Computed values

At the r2SCAN meta-GGA level, tetragonal Cu₃Ga₄La₂Zn (space group P-4m2, No. 115) shows an interband ε2 (3 eV) of 9.7 and an interband ε2 (5 eV) of 8.5.